Benchmark for DyAgTe2 (P-421m)

Density
- calculated, HSEsol: 7.66 g/cm³
- calculated, r2SCAN+rVV10: 7.52 g/cm³
- calculated, r2SCAN: 7.35 g/cm³
- calculated, PBEsol: 7.682 g/cm³
- calculated, HSE06: 7.34 g/cm³
- expt.: 7.5 g/cm³ (tetragonal, AgGdTe2 type, X-ray)